DFT results

When Ag2Zn3 [Immm] is calculated with r2SCAN meta-GGA, the PDOS(E$_F$) of silver 4d orbitals per eV per atom of Ag is 0.036 and the PDOS(E$_F$) of zinc 3d orbitals per eV per atom of Zn is 0.007.
We ran r2SCAN meta-GGA on Ga$_4$PtY [Cmcm] and found that its PDOS(E$_F$) of yttrium 4d orbitals per eV per atom of Y is 0.40, its PDOS(E$_F$) of platinum 5d orbitals per eV per atom of Pt is 0.15, its PDOS(E$_F$) of gallium 4s orbitals per eV per atom of Ga is 0.043 and its PDOS(E$_F$) of gallium 4p orbitals per eV per atom of Ga is 0.19.
When U$_4$C$_2$N [R$\bar{3}$m] is calculated with r2SCAN meta-GGA, the PDOS(E$_F$) of uranium 6d orbitals per eV per atom of U is 0.19, the PDOS(E$_F$) of uranium 5f orbitals per eV per atom of U is 1.70, the PDOS(E$_F$) of carbon 2p orbitals per eV per atom of C is 0.028 and the PDOS(E$_F$) of nitrogen 2p orbitals per eV per atom of N is 0.028.
When Sn$_4$Mg$_3$Ba$_2$ [C2/m] is calculated with r2SCAN meta-GGA, the PDOS(E$_F$) of barium 5d orbitals per eV per atom of Ba is 0.51, the PDOS(E$_F$) of tin 5s orbitals per eV per atom of Sn is 0.049 and the PDOS(E$_F$) of tin 5p orbitals per eV per atom of Sn is 0.27.
We ran r2SCAN meta-GGA on Pt$_9$RhV$_2$ [P4/mmm] and found that its PDOS(E$_F$) of vanadium 3d orbitals per eV per atom of V is 1.47, its PDOS(E$_F$) of rhodium 4d orbitals per eV per atom of Rh is 1.56 and its PDOS(E$_F$) of platinum 5d orbitals per eV per atom of Pt is 0.87.
We ran r2SCAN meta-GGA on V6Zn [R-3] and found that its PDOS(E$_F$) of vanadium 3d orbitals per eV per atom of V is 1.03 and its PDOS(E$_F$) of zinc 3d orbitals per eV per atom of Zn is 0.025.
When Al$_9$Ni$_3$Si [P6$_3$/mmc] is calculated with r2SCAN meta-GGA, the PDOS(E$_F$) of nickel 3d orbitals per eV per atom of Ni is 0.41, the PDOS(E$_F$) of aluminum 3p orbitals per eV per atom of Al is 0.19 and the PDOS(E$_F$) of silicon 3p orbitals per eV per atom of Si is 0.21.
When WTa$_5$As$_2$ [Immm] is calculated with r2SCAN meta-GGA, the PDOS(E$_F$) of tantalum 5d orbitals per eV per atom of Ta is 0.78, the PDOS(E$_F$) of tungsten 5d orbitals per eV per atom of W is 0.37, the PDOS(E$_F$) of arsenic 4s orbitals per eV per atom of As is 0.017 and the PDOS(E$_F$) of arsenic 4p orbitals per eV per atom of As is 0.098.
We ran r2SCAN meta-GGA on InPt$_4$La$_2$Ge$_3$ [P$\bar{4}$m2] and found that its PDOS(E$_F$) of lanthanum 5d orbitals per eV per atom of La is 0.73, its PDOS(E$_F$) of lanthanum 4f orbitals per eV per atom of La is 0.092, its PDOS(E$_F$) of platinum 5d orbitals per eV per atom of Pt is 0.34, its PDOS(E$_F$) of indium 5s orbitals per eV per atom of In is 0.043, its PDOS(E$_F$) of indium 5p orbitals per eV per atom of In is 0.43 and its PDOS(E$_F$) of germanium 4s orbitals per eV per atom of Ge is 0.041.
When AgGa5Bi [P4/mmm] is calculated with r2SCAN meta-GGA, the PDOS(E$_F$) of silver 4d orbitals per eV per atom of Ag is 0.070, the PDOS(E$_F$) of gallium 4s orbitals per eV per atom of Ga is 0.12, the PDOS(E$_F$) of gallium 4p orbitals per eV per atom of Ga is 0.24, the PDOS(E$_F$) of bismuth 6s orbitals per eV per atom of Bi is 0.038 and the PDOS(E$_F$) of bismuth 6p orbitals per eV per atom of Bi is 0.41.
We ran r2SCAN meta-GGA on GaSc$_6$Te$_3$S$_2$ [C2/m] and found that its PDOS(E$_F$) of scandium 3d orbitals per eV per atom of Sc is 0.81, its PDOS(E$_F$) of gallium 4s orbitals per eV per atom of Ga is 0.006, its PDOS(E$_F$) of gallium 4p orbitals per eV per atom of Ga is 0.17, its PDOS(E$_F$) of tellurium 5s orbitals per eV per atom of Te is 0.005, its PDOS(E$_F$) of tellurium 5p orbitals per eV per atom of Te is 0.085 and its PDOS(E$_F$) of sulfur 3p orbitals per eV per atom of S is 0.039.
When CaMg4Pd15 [P4/mmm] is calculated with r2SCAN meta-GGA, the PDOS(E$_F$) of calcium 3d orbitals per eV per atom of Ca is 0.17 and the PDOS(E$_F$) of palladium 4d orbitals per eV per atom of Pd is 0.96.
When NbBaS$_3$ [Pm$\bar{3}$m] is calculated with r2SCAN meta-GGA, the PDOS(E$_F$) of barium 5d orbitals per eV per atom of Ba is 0.056, the PDOS(E$_F$) of niobium 4d orbitals per eV per atom of Nb is 0.96 and the PDOS(E$_F$) of sulfur 3p orbitals per eV per atom of S is 0.11.
When BiFeLa$_3$ [R3m] is calculated with r²SCAN+rVV10, the PDOS(E$_F$) of lanthanum 5d orbitals per eV per atom of La is 0.85, the PDOS(E$_F$) of lanthanum 4f orbitals per eV per atom of La is 0.098, the PDOS(E$_F$) of iron 3d orbitals per eV per atom of Fe is 0.50, the PDOS(E$_F$) of bismuth 6s orbitals per eV per atom of Bi is 0.010 and the PDOS(E$_F$) of bismuth 6p orbitals per eV per atom of Bi is 0.088.
We ran r2SCAN meta-GGA on Sc$_6$PTe$_3$S$_2$ [C2/m] and found that its PDOS(E$_F$) of scandium 3d orbitals per eV per atom of Sc is 0.71, its PDOS(E$_F$) of phosphorus 3p orbitals per eV per atom of P is 0.037, its PDOS(E$_F$) of tellurium 5s orbitals per eV per atom of Te is 0.005, its PDOS(E$_F$) of tellurium 5p orbitals per eV per atom of Te is 0.069 and its PDOS(E$_F$) of sulfur 3p orbitals per eV per atom of S is 0.030.
When AlAg$_6$Sb [P4/mmm] is calculated with r2SCAN meta-GGA, the PDOS(E$_F$) of silver 4d orbitals per eV per atom of Ag is 0.049, the PDOS(E$_F$) of aluminum 3p orbitals per eV per atom of Al is 0.50, the PDOS(E$_F$) of antimony 5s orbitals per eV per atom of Sb is 0.049 and the PDOS(E$_F$) of antimony 5p orbitals per eV per atom of Sb is 0.52.
When Ga$_5$AgLa$_6$ [Immm] is calculated with r2SCAN meta-GGA, the PDOS(E$_F$) of lanthanum 5d orbitals per eV per atom of La is 1.03, the PDOS(E$_F$) of lanthanum 4f orbitals per eV per atom of La is 0.10, the PDOS(E$_F$) of silver 4d orbitals per eV per atom of Ag is 0.14, the PDOS(E$_F$) of gallium 4s orbitals per eV per atom of Ga is 0.032 and the PDOS(E$_F$) of gallium 4p orbitals per eV per atom of Ga is 0.55.
We ran r2SCAN meta-GGA on MnCrB [Fddd] and found that its PDOS(E$_F$) of chromium 3d orbitals per eV per atom of Cr is 1.18, its PDOS(E$_F$) of manganese 3d orbitals per eV per atom of Mn is 0.91 and its PDOS(E$_F$) of boron 2p orbitals per eV per atom of B is 0.10.
We ran r2SCAN meta-GGA on NbScC$_2$ [P6$_3$/mmc] and found that its PDOS(E$_F$) of scandium 3d orbitals per eV per atom of Sc is 0.13, its PDOS(E$_F$) of niobium 4d orbitals per eV per atom of Nb is 0.24 and its PDOS(E$_F$) of carbon 2p orbitals per eV per atom of C is 0.13.
We ran r2SCAN meta-GGA on La3Mg3Al8 [Immm] and found that its PDOS(E$_F$) of lanthanum 5d orbitals per eV per atom of La is 0.82, its PDOS(E$_F$) of lanthanum 4f orbitals per eV per atom of La is 0.077 and its PDOS(E$_F$) of aluminum 3p orbitals per eV per atom of Al is 0.26.
We ran r2SCAN meta-GGA on In$_3$AgPd$_4$Ba$_2$ [P$\bar{4}$m2] and found that its PDOS(E$_F$) of barium 5d orbitals per eV per atom of Ba is 0.51, its PDOS(E$_F$) of palladium 4d orbitals per eV per atom of Pd is 0.19, its PDOS(E$_F$) of silver 4d orbitals per eV per atom of Ag is 0.041, its PDOS(E$_F$) of indium 5s orbitals per eV per atom of In is 0.076 and its PDOS(E$_F$) of indium 5p orbitals per eV per atom of In is 0.71.
When Zr$_3$La [P4/mmm] is calculated with r2SCAN meta-GGA, the PDOS(E$_F$) of lanthanum 5d orbitals per eV per atom of La is 1.18, the PDOS(E$_F$) of lanthanum 4f orbitals per eV per atom of La is 0.19 and the PDOS(E$_F$) of zirconium 4d orbitals per eV per atom of Zr is 1.06.
We ran r2SCAN meta-GGA on In$_3$Y$_2$Sr [P4/mmm] and found that its PDOS(E$_F$) of strontium 4d orbitals per eV per atom of Sr is 0.51, its PDOS(E$_F$) of yttrium 4d orbitals per eV per atom of Y is 0.87, its PDOS(E$_F$) of indium 5s orbitals per eV per atom of In is 0.060 and its PDOS(E$_F$) of indium 5p orbitals per eV per atom of In is 0.33.
When CaSn2Te4 [Cmcm] is calculated with r²SCAN+rVV10, the PDOS(E$_F$) of calcium 3d orbitals per eV per atom of Ca is 0.015, the PDOS(E$_F$) of tin 5s orbitals per eV per atom of Sn is 0.029, the PDOS(E$_F$) of tin 5p orbitals per eV per atom of Sn is 0.035, the PDOS(E$_F$) of tellurium 5s orbitals per eV per atom of Te is 0.006 and the PDOS(E$_F$) of tellurium 5p orbitals per eV per atom of Te is 0.068.
We ran r2SCAN meta-GGA on Mg2CoRuAs2 [Ibam] and found that its PDOS(E$_F$) of cobalt 3d orbitals per eV per atom of Co is 0.75, its PDOS(E$_F$) of ruthenium 4d orbitals per eV per atom of Ru is 0.97, its PDOS(E$_F$) of arsenic 4s orbitals per eV per atom of As is 0.044 and its PDOS(E$_F$) of arsenic 4p orbitals per eV per atom of As is 0.38.
When CuAg2 [I4/mmm] is calculated with r2SCAN meta-GGA, the PDOS(E$_F$) of copper 3d orbitals per eV per atom of Cu is 0.085 and the PDOS(E$_F$) of silver 4d orbitals per eV per atom of Ag is 0.042.
When RhNiLaSi$_2$ [P4/nmm] is calculated with r2SCAN meta-GGA, the PDOS(E$_F$) of lanthanum 5d orbitals per eV per atom of La is 0.55, the PDOS(E$_F$) of lanthanum 4f orbitals per eV per atom of La is 0.051, the PDOS(E$_F$) of nickel 3d orbitals per eV per atom of Ni is 0.27, the PDOS(E$_F$) of rhodium 4d orbitals per eV per atom of Rh is 0.25 and the PDOS(E$_F$) of silicon 3p orbitals per eV per atom of Si is 0.25.
We ran r2SCAN meta-GGA on InAuRh$_2$Sc$_4$ [R$\bar{3}$m] and found that its PDOS(E$_F$) of scandium 3d orbitals per eV per atom of Sc is 0.63, its PDOS(E$_F$) of rhodium 4d orbitals per eV per atom of Rh is 0.57, its PDOS(E$_F$) of gold 5d orbitals per eV per atom of Au is 0.17, its PDOS(E$_F$) of indium 5s orbitals per eV per atom of In is 0.042 and its PDOS(E$_F$) of indium 5p orbitals per eV per atom of In is 0.68.
When Zn$_2$Au$_7$ [P$\bar{3}$m1] is calculated with r2SCAN meta-GGA, the PDOS(E$_F$) of gold 5d orbitals per eV per atom of Au is 0.084 and the PDOS(E$_F$) of zinc 3d orbitals per eV per atom of Zn is 0.006.
We ran r2SCAN meta-GGA on Fe$_4$EuKP$_4$ [P4/mmm] and found that its PDOS(E$_F$) of europium 5d orbitals per eV per atom of Eu is 0.25, its PDOS(E$_F$) of europium 4f orbitals per eV per atom of Eu is 1.83, its PDOS(E$_F$) of iron 3d orbitals per eV per atom of Fe is 0.97 and its PDOS(E$_F$) of phosphorus 3p orbitals per eV per atom of P is 0.19.
When SnAg$_5$Y$_6$ [Immm] is calculated with r2SCAN meta-GGA, the PDOS(E$_F$) of yttrium 4d orbitals per eV per atom of Y is 0.82, the PDOS(E$_F$) of silver 4d orbitals per eV per atom of Ag is 0.056, the PDOS(E$_F$) of tin 5s orbitals per eV per atom of Sn is 0.017 and the PDOS(E$_F$) of tin 5p orbitals per eV per atom of Sn is 0.33.
When RhLaCaGe$_2$ [C2/m] is calculated with r2SCAN meta-GGA, the PDOS(E$_F$) of calcium 3d orbitals per eV per atom of Ca is 0.26, the PDOS(E$_F$) of lanthanum 5d orbitals per eV per atom of La is 0.50, the PDOS(E$_F$) of lanthanum 4f orbitals per eV per atom of La is 0.089, the PDOS(E$_F$) of rhodium 4d orbitals per eV per atom of Rh is 0.55, the PDOS(E$_F$) of germanium 4s orbitals per eV per atom of Ge is 0.023 and the PDOS(E$_F$) of germanium 4p orbitals per eV per atom of Ge is 0.53.